Computed values

DSH gives a nitrogen substitutional on oxygen (next to 1 Si) in ordered Sn0.25Ge0.25Si0.5O2 (space group P-4) (1 out of 16) (remark: doubtful) a calculated widest gap near the Fermi level of 6.329 eV. hybrid DFT (HSE06) gives a sulfur substitutional on oxygen (site 3 of 3) in ZrSi2O6 (space group C2/c) (1 out of 24) a calculated widest gap near the Fermi level of 5.239 eV and a calculated gap between filled and empty levels of 5.239 eV.